First-principles data

Q: What does LDA give for hexagonal BN (+2% uniaxial strain along [0001])?
A: The energy relative to the unstrained cell is 0.183 meV/atom and the uniaxial stress, positive in tension is 0.506 GPa.

Q: What does PET-OMat-S (machine-learned potential) give for alpha-Co [P63/mmc] (-0.8% biaxial strain in the (0001) plane)?
A: The energy relative to the unstrained cell is 1.587 meV/atom and the mean in-plane stress, positive in tension is -2.944 GPa.

Q: What does EAM (force field) give for Al4CuNi3 [P4/mmm] (+1.5% uniaxial strain along [001])?
A: The energy relative to the unstrained cell is -0.123 meV/atom and the uniaxial stress, positive in tension is -0.240 GPa.

Task: estimate the PBE result for Mg2O6SiSn [R3] (+0.75% biaxial strain in the (10-10) plane).
Answer: energy relative to the unstrained cell 1.005 meV/atom and mean in-plane stress, positive in tension 2.188 GPa

Task: estimate the MACE-MPA-0 (machine-learned potential) result for In2Ga3P2As3 [Cm] (+1% biaxial strain in the (010) plane).
Answer: energy relative to the unstrained cell 1.915 meV/atom and mean in-plane stress, positive in tension 1.226 GPa

Q: What does SevenNet-l3i5 (machine-learned potential) give for AgSnF6 [P-1] (+3% biaxial strain in the (001) plane) (remark: doubtful: it relaxed to a cell whose proportions differ from the given one's by over 8%)?
A: The energy relative to the unstrained cell is 0.971 meV/atom and the mean in-plane stress, positive in tension is 0.272 GPa.

Q: What does PBE+D3(BJ) give for beta-NaS (+3% biaxial strain in the (0001) plane, other dimensions held)?
A: The energy relative to the unstrained cell is 8.517 meV/atom and the mean in-plane stress, positive in tension is 2.254 GPa.

Task: estimate the MACE-MPA-0 (machine-learned potential) result for AlCuNiTi [P4mm] (+2.4% biaxial strain in the (001) plane, other dimensions held).
Answer: energy relative to the unstrained cell 12.64 meV/atom and mean in-plane stress, positive in tension 5.994 GPa

Q: What does PBEsol give for InO4ScZn [R3m] (+1.5% biaxial strain in the (11-20) plane)?
A: The energy relative to the unstrained cell is 3.479 meV/atom and the mean in-plane stress, positive in tension is 3.126 GPa.

Task: estimate the PET-MAD-S 1.6+D3(BJ) (machine-learned potential) result for CaF2 [P42/mnm] (+3.6% biaxial strain in the (001) plane, other dimensions held).
Answer: energy relative to the unstrained cell 17.40 meV/atom and mean in-plane stress, positive in tension 4.529 GPa

Task: estimate the MACE-MPA-0 (machine-learned potential) result for ordered Zr0.25Ti0.75O2 [C222] (+2% uniaxial strain along [001], other dimensions held).
Answer: energy relative to the unstrained cell 4.278 meV/atom and uniaxial stress, positive in tension 5.325 GPa

Task: estimate the PET-OMat-S (machine-learned potential) result for SnSiO4 [Pmn21] (-0.5% biaxial strain in the (001) plane).
Answer: energy relative to the unstrained cell 0.555 meV/atom and mean in-plane stress, positive in tension -1.738 GPa

Task: estimate the SevenNet-0 (machine-learned potential) result for cubic Na3SbSe4 (+2.4% biaxial strain in the (001) plane, other dimensions held).
Answer: energy relative to the unstrained cell 4.021 meV/atom and mean in-plane stress, positive in tension 0.936 GPa

Q: What does LDA (VWN) give for NZr3 [R-3c] (-1.5% biaxial strain in the (0001) plane) (remark: doubtful: it includes the strain energy of another functional's geometry)?
A: The energy relative to the unstrained cell is 0.154 meV/atom.

Q: What does SevenNet-0 (machine-learned potential) give for FeO [Fm-3m] (-1% biaxial strain in the (001) plane)?
A: The energy relative to the unstrained cell is -0.537 meV/atom and the mean in-plane stress, positive in tension is 0.376 GPa.

Task: estimate the PET-OMat-S (machine-learned potential) result for a sheet of HfSnS2Se2 (+1.5% biaxial strain in its plane).
Answer: energy relative to the unstrained cell 4.033 meV/atom and mean in-plane stress, positive in tension 1.008 N/m

Task: estimate the MEAM (force field) result for CsCl-type AlPd (-1.6% uniaxial strain along [110]).
Answer: energy relative to the unstrained cell 1.244 meV/atom and uniaxial stress, positive in tension -1.853 GPa

Task: estimate the PBE result for SiGe [Ama2] (+1% uniaxial strain along [010]).
Answer: energy relative to the unstrained cell 0.762 meV/atom and uniaxial stress, positive in tension 1.091 GPa

Task: estimate the MACE-MPA-0 (machine-learned potential) result for NbO6RuSr2 [P4/mmm] (+3% biaxial strain in the (001) plane).
Answer: energy relative to the unstrained cell 19.35 meV/atom and mean in-plane stress, positive in tension 7.471 GPa

Q: What does GFN1-xTB (tight binding) give for CoNi4Si10 [R-3m] (-0.75% uniaxial strain along [0001])?
A: The energy relative to the unstrained cell is 0.145 meV/atom and the uniaxial stress, positive in tension is -0.625 GPa.

Q: What does r2SCAN give for a two-dimensional crystal of Se8Sn3Ta (+2% biaxial strain in its plane)?
A: The energy relative to the unstrained cell is 8.233 meV/atom and the mean in-plane stress, positive in tension is 1.519 N/m.

Task: estimate the r2SCAN result for Al3BGa5N12Sc3 [P31m] (-3% biaxial strain in the (10-10) plane).
Answer: energy relative to the unstrained cell 22.49 meV/atom and mean in-plane stress, positive in tension -10.42 GPa

Q: What does PBE give for AsIn3PSb [Imm2] (+1.5% biaxial strain in the (100) plane, other dimensions held)?
A: The energy relative to the unstrained cell is 4.575 meV/atom and the mean in-plane stress, positive in tension is 1.559 GPa.

Q: What does MACE-MPA-0 (machine-learned potential) give for In4Ga3P2As5 [R3m] (+2.4% biaxial strain in the (0001) plane)?
A: The energy relative to the unstrained cell is 10.26 meV/atom and the mean in-plane stress, positive in tension is 2.519 GPa.